compound, space group, case, theory, remark, result, experiment
Hg4SiO4, "C2/c, #15", -, r2SCAN+rVV10, -, volume 17 Å³ per atom, -
MgSn2Sb2, "Cmc21, #36", -, r2SCAN+rVV10, -, mass that the first step takes up as O2 3.2 %, -
TiMnRuGa, "F-43m, #216", -, r2SCAN+rVV10, -, largest atomic moment 3.26 μB; magnetisation 0.00 T; size of the spin polarisation at Fermi level 0.00 %; lead of parallel spins over the best other order -39 meV per magnetic atom, -
NiPd2, Immm, (010) surface, DFT (r2SCAN), -, work function 4.4 eV, -
MnRhO2(SeO3), "Pna21, #33", -, r2SCAN+U+rVV10, -, formation energy -1.3 eV per atom, -
ZrTi2Cr3Ge3 (122) surface, "Amm2, #38", -, DFT (r2SCAN), -, surface energy 1.9 J/m², -
Tl2Re3Cl18 (1-20) surface, "P1, #1", -, r2SCAN+rVV10, may be polar, surface energy 0.1 J/m², -
ZnAlSbSe, "Pca21, #29", -, r2SCAN+rVV10, -, net magnetic moment 0.0 μB per atom, -
SrW5Si3, Imma, -, DFT (r2SCAN), -, net magnetic moment 0.0 μB per atom, -
La4O5, "P-3m1, #164", -, DFT (r2SCAN), -, formation energy -3.4 eV per atom, -
B20 MnSi, P213, -, DFT (PBEsol), -, formation energy -0.5 eV per atom, "formation enthalpy = -58.62 kJ/mol, or -0.30375 eV/atom"
ordered CuGa0.5Al1.5PSe2, "C2, #5", -, r2SCAN+rVV10, -, formation energy -0.7 eV per atom, -
MgAuInS2, "P21/m, #11", -, r2SCAN+rVV10, -, formation energy -0.8 eV per atom, -
Ti5O8, Cmcm, -, r2SCAN+U, -, density 3.90 g/cm³; energy above competing phases 2 meV/atom, -
SrScRhS4, "P21/m, #11", spin polarization neglected, DFT (r2SCAN), -, formation energy -1.7 eV per atom, -
ScMnAu4, "P4/mmm, #123", -, DFT (r2SCAN), -, shear modulus 41 GPa; Young's modulus 110 GPa, -